{"compound": "Ga2AlN2P", "space_group": "P3m1", "system": "-1% biaxial strain in the (11-20) plane", "method": "r²SCAN", "V/N [Å³/atom]": 13.6}
{"compound": "HfZrTi₂S₈", "space_group": "P3m1", "method": "SCAN+rVV10", "formation energy per atom [eV atom⁻¹]": -1.68}